Computed values

According to PBEsol, SrZnO$_{2}$ (strontium zinc oxide) (R$\bar{3}$m, #166) has a bulk modulus of 65 GPa.
According to PBEsol, CuAlSTe (I2$_{1}$2$_{1}$2$_{1}$, #24) has a bulk modulus of 70 GPa.
According to SevenNet-l3i5 (machine-learned potential), MoCo2Au2 (P-3m1) has a bulk modulus of 193 GPa.
At the PBEsol level, NaLi$_{2}$VS$_{2}$Se$_{2}$ (Cmm2, #35) shows a bulk modulus of 10 GPa.
At the PBEsol level, Rb$_{2}$NaInBr$_{4}$ (P2/m, #10) shows a bulk modulus of 17 GPa.
At the PBEsol level, Au$_{3}$PSe$_{4}$ (Pmn2$_{1}$, #31) shows a bulk modulus of 46 GPa.
At the MACE-MPA-0 (machine-learned potential) level, Zr$_{4}$AsN$_{2}$S (P$\bar{6}$m2, #187) shows a bulk modulus of 150 GPa.
According to PBEsol, Mo2InGaO8 (Imm2) has a bulk modulus of 207 GPa.
According to HSE06, FeCoSn$_{2}$Si$_{2}$ (C2, #5) has a bulk modulus of 154 GPa.
At the SevenNet-l3i5 (machine-learned potential) level, Ni$_{5}$GaAs (P4/mmm, #123) shows a bulk modulus of 166 GPa.
At the HSE03 level, ZrPtPdIn (F$\bar{4}$3m, #216) shows a bulk modulus of 163 GPa.
At the PBEsol level, Hf$_{2}$CuH$_{2}$ (I4/mmm, #139) shows a bulk modulus of 148 GPa.
At the PBEsol level, CuAgIn$_{4}$ (P4/mmm, #123) shows a bulk modulus of 65 GPa.
At the PET-OMat-S (machine-learned potential) level, BNbO$_{4}$ (I$\bar{4}$, #82) shows a bulk modulus of 94 GPa.
According to PBEsol, MgScCuZn (F$\bar{4}$3m, #216) has a bulk modulus of 81 GPa.
At the HSE06 level, SrPdSi3 (I4mm) shows a bulk modulus of 94 GPa.
According to PET-OMat-S (machine-learned potential), In$_{3}$BP$_{3}$Sb (Amm2, #38) has a bulk modulus of 62 GPa.
At the PET-OMAD-S (machine-learned potential) level, Na$_{2}$ZnPbSeS$_{3}$ (Cm, #8) shows a bulk modulus of 34 GPa.
At the PBEsol level, Zn$_{2}$As$_{3}$Br (C2/c, #15) shows a bulk modulus of 47 GPa.
According to PBEsol, Hg2ZnTe3 (Imm2) has a bulk modulus of 44 GPa.
According to GAM, LuCoH6 (R-3m) has a bulk modulus of 73 GPa.
According to PET-MAD-S 1.6 (machine-learned potential), La$_{2}$TeS (R3m, #160) has a bulk modulus of 66 GPa.
According to Hartree-Fock, MgAl$_{2}$Se$_{4}$ (I$\bar{4}$, #82) has a bulk modulus of 40 GPa.
At the rVV10 level, NbSnPtS$_{6}$ (P3m1, #156) shows a bulk modulus of 45 GPa.
At the MACE-MPA-0 (machine-learned potential) level, NbRu$_{2}$Cu (P4/mmm, #123) (remark: doubtful: it relaxed to a cell whose proportions differ from the given one's by over 8%) shows a bulk modulus of 254 GPa.
According to r2SCAN, L12 Pd$_{3}$Sn (Pm$\bar{3}$m, #221) has a bulk modulus of 168 GPa.
At the PBEsol level, YRu$_{2}$GeSi (I4mm, #107) shows a bulk modulus of 156 GPa.
At the BLYP level, half-Heusler ZrRhBi shows a bulk modulus of 110 GPa.
According to PBEsol, KCuO (Cmcm, #63) has a bulk modulus of 29 GPa.
At the LDA level, Be$_{2}$SeTe (I$\bar{4}$2d, #122) shows a bulk modulus of 73 GPa.
According to PBEsol, CsRbLi2Te2 (P4mm) has a bulk modulus of 18 GPa.
At the HSE06 level, RhPdAg$_{4}$ (Pmmm, #47) shows a bulk modulus of 115 GPa.